First-principles data

Crystal  Symmetry  Method  Cell volume per atom [A^3/atom]
Ge2SSe2Sn  P-3m1, trigonal  mBEEF  23.1